Calculated properties

formula; symmetry; system; theory; remark; result
Si2CN4; Aea2; interstitial Co; r²SCAN with HSE06 band edges; a lower state may be missing; highest stable charge 2 e
ordered Ga0.875Al0.125As; F-43m, no. 216; Mo incorporated on the Al sublattice (MoAl), chemically ordered alloy; HSE; -; "highest stable charge 1 e; lowest stable charge -1 e"
ordered Ga0.5Al0.5Sb; P-4m2, no. 115; Ca incorporated on the Al sublattice (CaAl), chemically ordered alloy; r²SCAN+rVV10 with HSE06 band edges; this method missed its lab check; "highest stable charge 0.00 e; lowest stable charge -1 e"
ordered Ga0.25Al0.75P; P-43m, no. 215; Zr incorporated on the Al sublattice (ZrAl), chemically ordered alloy; r²SCAN with HSE06 band edges; "a further charge may be stable; this method missed its lab check"; "highest stable charge 1 e; lowest stable charge 0.00 e"
ordered Ga0.125Al0.875N; Cm, no. 8; Au interstitial defect (Au(i)), chemically ordered alloy; DD-RSH-CAM; "a lower state may be missing; a further charge may be stable; this method missed its lab check"; "highest stable charge 1 e; lowest stable charge -1 e"
BiSbTe3; P2/m; Zr on Sb's site, an ordered alloy; HSE; "a further charge may be stable; this method missed its lab check"; "highest stable charge 1 e; lowest stable charge 0.00 e"
CuAu-I Ga0.5Al0.5As; -; Ni incorporated on the Al sublattice (NiAl), chemically ordered alloy; DD-RSH-CAM; this method missed its lab check; "highest stable charge 0.00 e; lowest stable charge -1 e"
ordered Mg0.125Zn0.875Se; F-43m, no. 216; B incorporated on the Se sublattice (BSe), ordered-alloy host, Wyckoff position 16e, coordinated by 4 Zn atoms (mean bond length 2.47 Å); DD-RSH-CAM; a further charge may be stable; "highest stable charge 3 e; lowest stable charge -2 e"
ordered AlSb0.75As0.25; P-43m, no. 215; Se incorporated on the As sublattice (SeAs), chemically ordered alloy; r²SCAN+rVV10 with HSE06 band edges; "a further charge may be stable; this method missed its lab check"; "highest stable charge 1 e; lowest stable charge 0.00 e"
AsGeSe; Pnna, no. 52; Au interstitial defect (Au(i)); HSE; "a lower state may be missing; a further charge may be stable; this method missed its lab check"; highest stable charge 1 e
rhombohedral Sb2Te3; R-3m; Br on Te's site, on the 3a site with 6 Sb neighbours at a mean 3.17 Å; DD-RSH-CAM; this method missed its lab check; "highest stable charge 1 e; lowest stable charge 0.00 e"
1T-HfS2; P-3m1; Mo on Hf's site; DD-RSH-CAM; a charge may not be stable; highest stable charge 2 e